Task: estimate the GGA-PBEsol result for monoclinic HfTa3Rh4 (No. 8).
Answer: mean distance from Ta to its 12 nearest neighbours 2.862 Å and mean distance from Hf to its 12 nearest neighbours 2.866 Å

Task: estimate the r²SCAN result for Ta2NbPd6Al3 (Cmmm).
Answer: mean distance from Ta to its 12 nearest neighbours 2.875 Å

Q: What does r²SCAN give for triclinic Ta2NbRu3Ni3Cu3 (No. 2)?
A: The mean distance from Ta to its 12 nearest neighbours is 2.657 Å.